DFT (PBE) run on nickel monoxide, two-dimensional (2D) nanosheet (remark: doubtful) finished: net spin moment = 0.60 μB/atom
HSE06 hybrid DFT run on GaAl3As4 (Cc) (remark: doubtful: it includes the strain energy of another functional's geometry) finished: energy relative to the Cm ordering with 42% unlike pairs = -0.037 meV/atom